Calculated properties

1. antimony sulfide (P-1, No. 2), substitutional F impurity at the S site (F_S), Wyckoff site 2i, x = 0.06, y = 0.09, z = 0.38: r2SCAN+rVV10 with HSE06 band edges number of unpaired electrons per defect of charge +1 0.00, number of unpaired electrons per defect of charge 0 1, number of unpaired electrons per defect of charge -1 0.00
2. Ag2HgGeS4 (I-42m, No. 121), substitutional Cr impurity at the Ge site (Cr_Ge): r2SCAN with HSE06 band edges number of unpaired electrons per defect of charge +1 1, number of unpaired electrons per defect of charge 0 2
3. 8H-ZnS (P63mc), Zn on S's site, site 2b at 1/3 2/3 0.22: r2SCAN with HSE06 band edges number of unpaired electrons per defect of charge +2 0.00, number of unpaired electrons per defect of charge +1 1, number of unpaired electrons per defect of charge 0 0.00, number of unpaired electrons per defect of charge -1 1
4. tin(IV) sulfite (P2_1/c, No. 14), Li interstitial (Li_i): r2SCAN with HSE06 band edges number of unpaired electrons per defect of charge +1 0.00, number of unpaired electrons per defect of charge 0 1
5. Mg2BrCl3 (R-3m, No. 166), substitutional Li impurity at the Mg site (Li_Mg), on the 3a site, fractional coordinates 0, 0, 0: r2SCAN+rVV10 with HSE06 band edges (remark: further charges may be stable) number of unpaired electrons per defect of charge 0 1, number of unpaired electrons per defect of charge -1 0.00
6. calcium lanthanum niobium oxide Ca2LaNbO6 (Pc, No. 7), La antisite on the Nb site (La_Nb): r2SCAN with HSE06 band edges number of unpaired electrons per defect of charge +3 1, number of unpaired electrons per defect of charge +2 0.00, number of unpaired electrons per defect of charge -1 1, number of unpaired electrons per defect of charge -2 0.00
7. orthorhombic Y2TiO5 (Pnma, No. 62), Y antisite on the Ti site (Y_Ti): r2SCAN with HSE06 band edges number of unpaired electrons per defect of charge +2 1, number of unpaired electrons per defect of charge +1 0.00, number of unpaired electrons per defect of charge 0 1, number of unpaired electrons per defect of charge -1 0.00
8. Si2Se3S (Cm, No. 8), substitutional N impurity at the S site (N_S): r2SCAN+rVV10 with HSE06 band edges (remark: further charges may be stable) number of unpaired electrons per defect of charge 0 1, number of unpaired electrons per defect of charge -1 0.00